spinel cadmium aluminum selenide by a thermal average over PBEsol's bands (fitted to HSE06's) => conduction-band conductivity mass m*_σ based on HSE06 band energies 0.128 m_0
Ca3SbBO3 (P63/mmc), gap: G0W0, wavelength: 589, thickness: 500 by r2SCAN with independent particles and G0W0's gap, where absorption reaches 1 per μm (remark: by direct transitions alone, 0.22 eV above the indirect gap) => optical absorption edge taken at α = 1 μm⁻¹ 3.87 eV
Nd4SbTe3 (I4/mmm), (001) surface by r2SCAN meta-GGA => specific surface energy 0.49 J/m²
Be4Te3Se (P-4m2) by r2SCAN+rVV10 => calculated smallest direct gap 2.23 eV
orthorhombic Y₂NiGaGe₅ (Amm2) by r2SCAN meta-GGA => resistivity ρ at 300 K 45.4 μΩ cm
SrMgBi2 (I4/mmm), (102) surface by r2SCAN meta-GGA => specific surface energy 0.54 J/m²
W2C (P-31m) by GGA-PBEsol => calculated electronic band gap 0.00 eV [lab value: W2C (orthorhombic, Pbcn): band gap 0 eV (metallic, no gap)]
BaZnSn (P63/mmc) by r2SCAN meta-GGA => density ρ 5.61 g/cm^3, energy relative to competing phases -22 meV/atom, cohesive energy (E_coh) 2.89 eV atom⁻¹, D(E_F) 0.16 per eV per atom
orthorhombic Y₃WO₇ (C222₁) by r2SCAN meta-GGA => density ρ 6.51 g/cm^3, energy relative to competing phases 52 meV/atom, cohesive energy (E_coh) 7.05 eV atom⁻¹
monoclinic Ag₂MgSiSe₃S (Cm) by strained cells' stresses (r2SCAN) => longitudinal (P-wave) modulus fed into AMSET 77 GPa
rhombohedral Co₄ZnSi₃ (R3) by r2SCAN meta-GGA => largest local moment 0.69 μ_B, μ_0M 0.29 T, Fermi-level spin polarization magnitude 44 %, lowest energy among non-FM spin configurations, referenced to FM 27 meV per magnetic atom
hexagonal Sc₃AlN₂ (P6₃/mmc), (101̄0) surface plane by r2SCAN meta-GGA => work function 3.09 eV
orthorhombic KLuZnTe₃ (Cmcm) by r2SCAN meta-GGA => calculated electronic band gap 1.72 eV
tetragonal Cd₄BeTe₅ (I4̄) by G0W0 from r2SCAN => one-shot GW gap E_g to which the spectrum is adjusted 2.22 eV, calculated electronic energy gap E_g in the G0W0 approximation 2.22 eV
orthorhombic CsRbSe₅ (P2₁2₁2₁) by r2SCAN+rVV10 => max. AOFM for longitudinal acoustic waves 949.17 10⁻¹⁵ s³/kg, maximum n⁷p²/(ρv) for Brillouin scattering 5089.5 10⁻⁹ m² s/kg, pressure dependence of the mean index of refraction d⟨n⟩/dP 142.15 10⁻³ per GPa, maximum stress-optic coefficient 164.6 per TPa
MoSn2 (P6222) by r2SCAN meta-GGA => r.m.s. velocity on the Fermi surface 3.40 10⁵ m/s, ω_p,a 2.78 eV, unscreened plasma frequency along b 2.78 eV, c-axis plasma frequency 1.57 eV